Computed values

Crystal	Case	Method	Remark	Barrier to polarisation reversal [meV per 4-atom cell]
an SnS-type monolayer of SnS	at +2% biaxial strain, uniform polarization reversal at fixed lattice	DFT (PBEsol)	not checked against measurements	6.96
single layer of SnS-type GeS	fixed-cell homogeneous polarization reversal path at a biaxial strain of +2%	r2SCAN+rVV10	not checked against measurements	638.73
single layer of SnS-type SnSe	fixed-cell homogeneous polarization reversal path at a biaxial strain of +2%	r2SCAN+rVV10	not checked against measurements	95.97
an SnS-type monolayer of GeSe	at +2% strain along the armchair axis with the other axis held, uniform polarization reversal at fixed lattice	DFT-LDA	not checked against measurements	44.40